First-principles data

Q: What does transition-state theory on r2SCAN+rVV10 give for the reaction HfCp2Me2 → C12H15Hf* + H* (by C-H scission, with the H going to the surface's N; HfCp2Me2 = bis(cyclopentadienyl)dimethylhafnium) on bare TiN(100) (1.16 nm² cell, gas at 10 Pa) (remark: this method missed its lab check on sticking probabilities; the product can fall back, so it assumes a further step that takes 1 s; with estimated vibrations)?
A: The log10 of net reaction events per site per second at 150 °C, disregarding competing reactions is -10.4, the log10 of net reaction events per site per second at 250 °C, disregarding competing reactions is -10.9, the log10 of net reaction events per site per second at 350 °C, disregarding competing reactions is -11.3 and the log10 of net reaction events per site per second at 450 °C, disregarding competing reactions is -11.5.

Q: What does r2SCAN+rVV10 give for germanium-doped Hf<sub>0.5</sub>Zr<sub>0.5</sub>O<sub>2</sub> in the polar Pca2_1 phase, Ge on 6.25% of cation sites (zero external stress, random alloy modelled by one Hf<sub>15</sub>Zr<sub>15</sub>Ge<sub>2</sub>O<sub>64</sub> SQS) (remark: not checked against measurements)?
A: The computed band-gap energy (counting any defect levels) is 4.40 eV.